formula & symmetry & method & average distance from O to the nearest atom [Å] & average distance from S to the nearest atom [Å] \\
\hline
Li$_{2}$CS$_{2}$O & Cc & DFT (PBEsol) & 1.294 & 1.721 \\